Calculated properties

[DD-PBE0 on HSE06 geometries] sinoite (disilicon dinitride oxide), Si-site Cu (CuSi), charge 0, spin 3/2, about C1 symmetry, nucleus: N with 2 Si at 1.68 to 1.69 Å and 1 Cu at 1.87 Å, 1.87 Å from the atom with the most spin: a_iso(¹⁴N) = 7.63 MHz, ¹⁴N anisotropic hyperfine constant b (A∥ = a + 2b) = 4.35 MHz, quadrupolar coupling constant CQ for nitrogen-14 = -2.16 MHz, spin-up minus spin-down electron count in the atom's Voronoi cell = 0.259 electrons
[r²SCAN on HSE06 geometries] β-silicon nitride [#176], Si-site Zn (ZnSi), charge 0, spin 1, about Cs symmetry, nucleus: N with 2 Si at 1.73 Å and 1 Zn at 1.99 Å, 3.05 Å from the atom with the most spin (remark: in a test radical the isotropic part was over 25% off the all-electron value): a_iso(¹⁴N) = 16.9 MHz, ¹⁴N anisotropic hyperfine constant b (A∥ = a + 2b) = 13.5 MHz
[PBEsol on HSE06 geometries] w-aluminum nitride, vacancy–H complex (Va_N–H_i), charge +1, spin 1/2, about C1 symmetry, nucleus: N with 4 Al at 1.85 to 1.90 Å, 1.85 Å from the atom with the most spin, mean of 2 alike (remark: this charge is never the stable one): a_iso(¹⁴N) = 13.6 MHz, ¹⁴N anisotropic hyperfine constant b (A∥ = a + 2b) = 1.82 MHz, spin-up minus spin-down electron count in the atom's Voronoi cell = 0.041 electrons
[PBEsol on HSE06 geometries] wurtzite gallium nitride, vacancy–H complex (Va_Ga–H_i), charge -1, spin 1/2, about C1 symmetry, nucleus: N with 4 Ga at 1.95 to 1.96 Å, 2.98 Å from the atom with the most spin, the lower in isotropic coupling's size of 2 such: a_iso(¹⁴N) = 3.11 MHz, ¹⁴N anisotropic hyperfine constant b (A∥ = a + 2b) = 1.94 MHz, quadrupolar coupling constant CQ for nitrogen-14 = -0.11 MHz, spin-up minus spin-down electron count in the atom's Voronoi cell = 0.036 electrons
[r²SCAN on HSE06 geometries] h-boron nitride, N-site O (ON), at the measured lattice, charge 0, spin 1/2, about Cs symmetry, nucleus: N with 3 B at 1.42 to 1.47 Å, 1.47 Å from the atom with the most spin, mean of 2 alike (remark: in a test radical the isotropic part was over 25% off the all-electron value): a_iso(¹⁴N) = 12.2 MHz, ¹⁴N anisotropic hyperfine constant b (A∥ = a + 2b) = 1.10 MHz
[HSE06 hybrid DFT] IGZO [#10], Al–N complex (AlZn–NO), Ga and Zn ordered in rows, charge +1, spin 1/2, on the O site with 2 Ga and 2 Zn at a mean 2.03 Å, about Cs symmetry, nucleus: N with 1 Al at 1.91 Å and 2 Ga at 1.96 to 1.97 Å, part of the defect and with the most spin: a_iso(¹⁴N) = 30.8 MHz, ¹⁴N anisotropic hyperfine constant b (A∥ = a + 2b) = 39.4 MHz, quadrupolar coupling constant CQ for nitrogen-14 = 4.50 MHz, η = 0.27, spin-up minus spin-down electron count in the atom's Voronoi cell = 0.844 electrons, s-orbital spin population in the atom's PAW sphere = 0.022 electrons
[DD-PBE0 on HSE06 geometries] B1 magnesium oxide, O-site N (NO), charge 0, spin 1/2, about D3d symmetry, nucleus: N with 6 Mg at 2.13 to 2.14 Å, part of the defect and with the most spin: a_iso(¹⁴N) = 11.6 MHz, ¹⁴N anisotropic hyperfine constant b (A∥ = a + 2b) = 36.2 MHz, quadrupolar coupling constant CQ for nitrogen-14 = 6.98 MHz, spin-up minus spin-down electron count in the atom's Voronoi cell = 0.803 electrons
[r²SCAN on HSE06 geometries] zinc-blende gallium arsenide [#216], N interstitial (N_i), charge 0, spin 1/2, about C2v symmetry, nucleus: N with 1 As at 1.78 Å and 2 Ga at 1.91 to 1.92 Å, part of the defect, 1.78 Å from the atom with the most spin (remark: in a test radical the isotropic part was over 25% off the all-electron value): a_iso(¹⁴N) = 7.21 MHz, ¹⁴N anisotropic hyperfine constant b (A∥ = a + 2b) = 3.99 MHz
[r²SCAN on HSE06 geometries] 4H-silicon carbide, H–N complex (H_i–N_i), 4H polytype, charge +1, spin 1/2, about Cs symmetry, nucleus: N with 1 C at 1.35 Å and 2 Si at 1.75 to 1.77 Å, part of the defect and with the most spin (remark: in a test radical the isotropic part was over 25% off the all-electron value): a_iso(¹⁴N) = 27.9 MHz, ¹⁴N anisotropic hyperfine constant b (A∥ = a + 2b) = 23.6 MHz
[DD-PBE0 on HSE06 geometries] alpha-quartz silica, Ga–N complex (GaSi–NO), charge -1, spin 1/2, about C1 symmetry, nucleus: N with 1 Si at 1.69 Å and 1 Ga at 1.87 Å, part of the defect and with the most spin: a_iso(¹⁴N) = 26.3 MHz, ¹⁴N anisotropic hyperfine constant b (A∥ = a + 2b) = 40.2 MHz, quadrupolar coupling constant CQ for nitrogen-14 = 5.70 MHz, spin-up minus spin-down electron count in the atom's Voronoi cell = 0.920 electrons
[r²SCAN on HSE06 geometries] cubic diamond (carbon), N–vacancy complex (NC–VC), charge -1, spin 1, about C3v symmetry, nucleus: N with 3 C at 1.47 Å, part of the defect, 2.74 Å from the atom with the most spin (remark: in a test radical the isotropic part was over 25% off the all-electron value): a_iso(¹⁴N) = -2.46 MHz, ¹⁴N anisotropic hyperfine constant b (A∥ = a + 2b) = 0.12 MHz